DFT results

[transition-state theory on HSE06-D3(BJ)//r2SCAN+rVV10] OH-terminated amorphous HfO₂ (6.7 OH nm⁻²), reaction [C2H5O]* + Hf(MeCp)2Me(OMe) → Me* + [C2H5O]Hf(MeCp)2(OMe) (Hf(MeCp)2Me(OMe) = methoxo(methyl)bis(methylcyclopentadienyl)hafnium) at a full inhibitor layer of ethanol (bound by EtOH + OH* → C2H5O* + H2O; 5.9 per nm²), 1.19 nm² cell, gas at 10 Pa (remark: not checked against measurements; a higher saddle may lie on the way; one patch of a glass that a learned potential made; with estimated vibrations): log10 of the rate constant of the reaction from the adsorbed state in s⁻¹ (250 °C) = -24.6